Formula, System, Theory, Remark, Initial-state Ga 1s binding-energy shift (relative to its element's mean in the defect-free film) [eV], Initial-state Ga 1s binding-energy shift (relative to the same atom without the defect) [eV]
amorphous gallium zinc oxide with an atomic Ga:Zn ratio of 5:1, "Ga atom (with a share of the trapped electrons; neighbours O at 1.85, 1.89 and 1.92 Å; nearest metal Ga at 2.49 Å; 1.52 Å from the defect) at an O vacancy (charge 0; the missing O was bonded to 3 Ga; nearest metals Ga at 1.5 Å, Ga at 1.5 Å, Ga at 2.0 Å, Ga at 3.2 Å and Zn at 3.3 Å)", r²SCAN, not checked against measurements; a learned potential made the glass; with the core hole its sign may differ, -0.30, -0.39
amorphous indium gallium oxide with an atomic In:Ga ratio of 1:5, "Ga atom (bonded to 4 O; 2.99 Å from the defect) at an O vacancy (charge +2; the missing O was bonded to 3 Ga; nearest metals Ga at 2.1 Å, Ga at 2.4 Å, Ga at 3.0 Å, Ga at 3.1 Å and Ga at 3.6 Å)", r²SCAN, "not checked against measurements; a learned potential made the glass; includes a lasting rearrangement of the glass; without the cell's charged background, about 0.2 eV higher per unit of positive charge; with the core hole its sign may differ", 0.86, 0.38
amorphous Ga2O3, "Ga atom (bonded to 4 O; 3.66 Å from the defect) at an O vacancy holding two H (charge 0; as two H on metals; the missing O was bonded to 3 Ga; nearest metals Ga at 1.7 Å, Ga at 2.1 Å, Ga at 2.9 Å, Ga at 3.2 Å and Ga at 3.5 Å)", r²SCAN, not checked against measurements; a learned potential made the glass; with the core hole its sign may differ, -0.78, -0.18